{"compound": "Ti(CH3CH(CH3)O)2(NH2) adsorbed on N/Ti-terminated TiN(100)", "method": "r2SCAN+rVV10//rev-vdW-DF2", "remark": "the same calculation in rev-vdW-DF2 missed its lab check", "formation energy with Ti(s), CH4(g), H2O(g), NH3(g) and H2(g) as reference species [eV]": -0.64}
{"compound": "clean AlN(000-1)-2×2 with Al adatoms", "system": "reaction Ga(CH3)3(g) → Ga(CH3)2* + CH3* (dissociative adsorption; Ga(CH3)2 goes to the N rest atom and CH3 to the Al adatom) at an adatom and the nearest rest atom (bare Al and bare N), 1.00 nm² cell", "method": "r2SCAN+rVV10", "ΔE_ZPE of the intrinsic activation barrier (adsorbed state → TS) [eV]": -0.03, "ZPE(TS) − ZPE(separated reactants) [eV]": -0.04, "zero-point correction to E_ads before reaction [eV]": -0.01, "change in zero-point energy from the separated reactants to the product [eV]": -0.01}
{"compound": "bare cubic TaN(100), distorted", "system": "C atom (in C5H7O; bonded to O and 2 C) of reacted acetylacetone (enol) (split into C5H7O (on Ta) and OH (on Ta)), coverage 0.65 per nm²", "method": "PBEsol ΔSCF on r2SCAN+rVV10 geometries", "remark": "its lab check passed, but had no case like this; the thin slab distorts; the surface is metastable, as it has a lower form; the slab is probably too thin, so it may be 0.4 eV off; other products may be lower", "C 1s binding energy (referenced to the Fermi level, calibrated to one measured line) [eV]": 285.23}
{"compound": "freestanding (101)-oriented HfO2 thin film 8 cation layers thick, cut from the ferroelectric orthorhombic Pca2_1 phase", "system": "polar axis: c, cell area: 36 Å², adsorbed H2O: 2 per face, H⁺ moved from positive to negative face: 1", "method": "one-shot HSE06 on r2SCAN+rVV10 orbitals and geometries", "remark": "not checked against measurements; sensitive to the arrangement of H; the k-mesh can miss a band edge", "ionisation energy of the positively polarised face [eV]": 7.53, "ionization energy of the negative polar surface [eV]": 6.06, "depth of the conduction band minimum below the vacuum level of the positive polar face [eV]": 2.21, "P− surface electron affinity [eV]": 0.74, "calculated bandgap energy (counting any surface states) [eV]": 5.32}
{"compound": "a free-standing (0001) film of 10 cation layers cut from wurtzite (P63mc) GaN", "system": "bare", "method": "r2SCAN+rVV10", "remark": "not checked against measurements; the relaxation didn't fully converge", "normalised mid-film polar displacement δ/δ_bulk along the bulk displacement direction [%]": 96, "magnitude of the in-plane cation–anion polar displacement at the film center [angstrom]": 0.000, "u_cation − u_anion at the slab center, projected on the normal pointing to the positive face [angstrom]": 0.614}
{"compound": "4H-SiC", "space_group": "P63mc", "system": "interstitial N next to interstitial O, 4H polytype, charge -1, on the C site with 4 Si at 1.88 to 1.90 Å", "method": "r2SCAN", "remark": "such values missed their lab check", "C 1s binding energy shift relative to defect-free bulk in the initial-state approximation (single atom 0.9 Å from the defect centre) [eV]": 1.32, "Si 2p binding energy shift relative to defect-free bulk in the initial-state approximation (single atom 1.4 Å from the defect centre) [eV]": -0.50, "Si 2p binding energy shift relative to defect-free bulk in the initial-state approximation (single atom 2.3 Å from the defect centre) [eV]": -0.74, "Si 2p binding energy shift relative to defect-free bulk in the initial-state approximation (single atom 2.4 Å from the defect centre) [eV]": -0.73, "ΔE_B(C 1s) relative to the perfect crystal (initial state, mean of 2 atoms 2.5 Å from the defect centre) [eV]": -0.97, "Si 2p binding energy shift relative to defect-free bulk in the initial-state approximation (single atom 2.7 Å from the defect centre) [eV]": -0.44}
{"compound": "a-In–Ga–Zn–O with cation ratio In:Ga:Zn = 2:2:1", "system": "Ga atom (bonded to 4 O; 3.69 Å from the defect) at interstitial H (charge -1; as H on metal; nearest metals Zn at 1.8 Å, In at 1.8 Å, Ga at 2.5 Å, Ga at 3.1 Å and In at 3.2 Å)", "method": "r2SCAN", "remark": "such values missed their lab check; a learned potential made the glass; usually not the lowest form at this charge", "⁷¹Ga quadrupolar coupling constant C_Q [MHz]": -7.5, "EFG tensor asymmetry": 0.32}
{"compound": "gaseous MoCp(NH2)2⁻", "system": "triplet, anion of: diamido(cyclopentadienyl)molybdenum", "method": "r2SCAN-D4//ωB97X-D3(BJ)", "remark": "the singlet is spin-contaminated, so the true gap may differ much; a ground state's spin is unsure", "E(singlet) − E(triplet) [eV]": 0.05}
{"compound": "amorphous GaZnO_x (Ga/Zn = 1/5)", "system": "O atom (bonded to 4 Zn; 2.92 Å from the defect) at interstitial H (charge -1; as H on metal; nearest metals Zn at 1.7 Å, Zn at 2.0 Å, Zn at 2.2 Å, Zn at 3.0 Å and Ga at 3.2 Å)", "method": "HSE06 on r2SCAN geometries", "remark": "such values missed their lab check; a learned potential made the glass; usually not the lowest form at this charge", "¹⁷O quadrupole coupling constant (C_Q) [MHz]": 1.61}
{"compound": "bare (110) face of molybdenum", "system": "bis(diethylamino)silane adsorbed on a full inhibitor layer of aniline (bound by aniline → C6H6N* + ½ H2; 2.6 per nm²), in-plane cell area 1.54 nm²", "method": "transition-state theory on r2SCAN+rVV10", "remark": "not checked against measurements; with estimated vibrations", "Arrhenius E_des for intact molecular desorption at 250 °C [eV]": 0.67, "log₁₀ of the Arrhenius prefactor for desorption of the intact molecule, in s⁻¹, at 250 °C": 18.9, "150 °C rate constant for desorption as the intact molecule, as log10(k/s⁻¹)": 10.9, "250 °C rate constant for desorption as the intact molecule, as log10(k/s⁻¹)": 12.5}
{"compound": "vacuum-separated Hf0.5Zr0.5O2 (101) slab containing 8 cation planes and constructed from the tetragonal structure (space group P42/nmc)", "system": "clean slab, Hf and Zr on alternating planes, indexed to a 3.6 × 3.6 × 5.2 Å bulk cell", "method": "r2SCAN+rVV10", "remark": "not checked against measurements", "mean effective coordination number CN_eff for cation plane 1 from the top surface and its counterpart from the bottom surface": 6.1, "mean effective coordination number CN_eff for cation plane 2 from the top surface and its counterpart from the bottom surface": 7.0, "mean effective coordination number CN_eff for cation plane 3 from the top surface and its counterpart from the bottom surface": 6.8, "mean effective coordination number CN_eff for cation plane 4 from the top surface and its counterpart from the bottom surface": 6.8}
{"compound": "Al(CH3CH(CH2)CH3)3 adsorbed on Al/Co-terminated CoAl(110) precovered with 3.8 CO per nm²", "system": "slab cell with a surface area of 1.6 nm²", "method": "rev-vdW-DF2", "remark": "this method missed its lab check on clean surfaces; an adsorbed state may be short-lived; it may split as it lands", "E_ads (negative if bound) [eV]": -1.49, "change in adsorbate binding energy from the clean surface (positive = weakened, negative = strengthened) [eV]": 0.35}